First-principles data

Task: estimate the LAK on r2SCAN geometries result for an In atom (bonded to 6 O; 2.76 Å from the defect) at interstitial H (charge -1; as a hydroxyl; nearest metals In at 2.6 Å, In at 2.8 Å, In at 2.8 Å, In at 2.9 Å and Ga at 3.0 Å) in amorphous InGaO_x (In/Ga = 3/1) (remark: such values missed their lab check, which had only other elements; a learned potential made the glass; the structure isn't a minimum in HSE06; it may ionize in a larger cell; metals trap two of the electrons, and in HSE06 such forms are almost never as stable as charge +1; includes a lasting rearrangement of the glass).
Answer: ¹¹⁵In quadrupole coupling C_Q (eQV_zz/h) -153 MHz

Q: What does DFT-r2SCAN give for the Cl-for-O substitution in amorphous In-Ga oxide with 1 In to every 1 Ga (at an O site with original bond lengths of 1.84 and 1.84 Å (Ga–O) and 2.18 Å (In–O), EF at the CBM, relative to ½Cl2 and ½O2) (remark: a learned potential made the glass; not checked against measurements; one site in one model)?
A: The charged-state formation energy (q = +1) is 1.95 eV.

Task: estimate the ωB97M-V/SMD//B3LYP-D4 result for the second transition state in the aqueous cleavage of the Si-N bond of Si(OH)3-NH2 (a cluster model of silicon nitride) by water (helped by NH4⁺) (3 further explicit waters, etchant at 1 mol/L, associative path; at this point: 2 H transfers).
Answer: Wiberg bond index of the Si–N bond to the leaving group 0.44, intrinsic atomic orbital (IAO) charge on the Si center 1.87 e and partial charge on the leaving nitrogen from intrinsic atomic orbital analysis -0.77 e

Task: estimate the DFT-r2SCAN result for an O atom (bonded to 3 In and 1 Zn; 2.86 Å from the defect) at interstitial H (charge -1; as a hydroxyl; nearest metals Zn at 2.4 Å, Ga at 2.4 Å, Zn at 2.7 Å, In at 3.1 Å and In at 3.3 Å) in amorphous InGaZnO4 (remark: not checked against measurements; a learned potential made the glass; metals trap two of the electrons, and in HSE06 such forms are almost never as stable as charge +1; includes a lasting rearrangement of the glass; without the cell's charged background, about 0.2 eV higher per unit of positive charge; with the core hole its sign may differ).
Answer: initial-state ΔBE(O 1s) vs. the O mean in the defect-free film 0.25 eV and initial-state O 1s core-level binding energy shift relative to the same atom in the defect-free structure -0.02 eV